Calculations on gaseous NbCl4(OSiMe3) (name: tetrachloro(trimethylsiloxo)niobium) with ωB97M-V//ωB97X-D3(BJ) yield a Nb 4d share of the extra electron's orbital in the relaxed anion of 68 %, a Cl 3p share of the extra electron's orbital in the relaxed anion of 26 %, a share of the extra electron's orbital in the relaxed anion that lies outside the free atoms' occupied shells of 6 % and a root-mean-square radius of the extra electron's orbital in the relaxed anion of 1.6 Å.